First-principles data

With DFT-HSE06, we obtain for Mn on the B site (Mn(B)) in BN [F-43m, No. 216] (charge +2, spin 1, about Td symmetry, nucleus: B with 4 N at 1.56 to 1.57 Å, 3.63 Å from the atom with the most spin, mean of 6 alike) a quadrupole coupling eQVzz/h of ¹¹B of -0.25 MHz, a field-gradient asymmetry η of 0.76 and a net spin on the atom (in its Voronoi cell) of 0.000 electrons.